1. [Mo(HPO4)(H2O)5]⁺ cation in water, octahedral, quartet, ligand bound by 1 phosphoryl O, protonated at phosphoryl O; ligand, in any protonation state: phosphate: ωB97M-V/SMD//B3LYP-D4 with no outer waters WBO(Mo–O, ligand phosphoryl) 0.56, WBI_min(Mo–OH2) 0.31, largest Mo–O(water) Wiberg bond index 0.39